crystal, space group, case, method, volume [Å³/atom]
InGaNSb, Pmc2₁, uniaxially strained by -2% along [001], PET-OMAD-S (machine-learned potential), 20.8
GeSi₂, Imm2, at 0.5 GPa, DFT (PBEsol), 20.9